Crystal  Theory  Remark  Minimum W-W bond length between adsorbate and surface [Å]  Shortest adsorbate-to-substrate Br–W bond distance [Å]  Shortest adsorbate-to-substrate C–W bond distance [Å]  Longest W–Br bond in the adsorbed species [Å]  W-C bond length of the adsorbed species [Å]  W-H bond length of the adsorbed species [Å]
W(CH3)Br4 adsorbed on W(110)  rev-vdW-DF2  some starts fell apart, so it may be short-lived  2.69  2.56  2.26  2.78  2.37  2.02